strontium cadmium tungsten oxide Sr2CdWO6 (space group Imm2)
functional: r2SCAN+D3(BJ)-ATM
remark: doubtful
direction-averaged hole mass m<sub>h</sub> (harmonic mean): 0.653 m_0

MgCu2-type ZrV<sub>2</sub>
functional: DFT-PBEsol
N(E<sub>F</sub>): 2.046 states/eV per atom

FeCoNi (space group Imm2), uniaxially strained by -1% along [100]
functional: MACE-MPA-0 (machine-learned potential)
strain-induced change in total energy: 0.711 meV/atom
longitudinal stress in uniaxial tension (+) or compression (−): -2.080 GPa

EuCa (space group P4/mmm)
functional: DFT-PBEsol
remark: not the ground state; doubtful
average DOS within approximately ±0.2 eV of the Fermi level: 1.663 states/eV per atom
spin polarization P close to the Fermi level: 47.15 %